Within rev-vdW-DF2, Mo3TeSSe4 (Cm) is found to have a calculated E$_{gap}$ of 0.8 eV.
the RbNaMgO$_2$ (001) surface (C2/c, #15) (6.9 Å film) was studied in HSE06, where its calculated E$_{gap}$ equals 2.8 eV.
Within LDA, the BaPt$_2$Sb$_2$ (110) surface (C2/m, #12) (19.1 Å film) is found to have a calculated E$_{gap}$ of 0.0 eV. In experiments on bulk BaPt2Sb2 (monoclinic variant of CaBe2Ge2 type, C2/m), the band gap is 0 eV (a metal, no gap).
the MgAg$_3$Zn$_3$ (0001) surface (P6$_3$/m, #176) (9.0 Å film) was studied in HSE06, where its calculated E$_{gap}$ equals 0.0 eV.